Simulation summary

crystal; symmetry; system; functional; relative volume change [%]
Ti2YCsO6; P4/mmm, tetragonal; at 5 GPa; GGA-PBE; -2.785